Calculated properties

Within r²SCAN, KTh2Nb3O12 (Cmc21) (window: 120 400) (remark: with a line 84% as strong at 306 cm⁻¹) is found to have a strongest Raman line between 120 and 400 cm⁻¹ of 168 cm⁻¹.